Simulation summary

[PET-OMat-S (machine-learned potential)] LiAgFe2O4 (space group P2/m): wavenumber of the lowest-lying optical phonon at the Brillouin zone centre (negative if imaginary) = 65.90 cm^-1
[MACE-MPA-0+D3(BJ) (machine-learned potential)] Y2Sc3AlN6 (space group Cm): wavenumber of the lowest-lying optical phonon at the Brillouin zone centre (negative if imaginary) = 126.9 cm^-1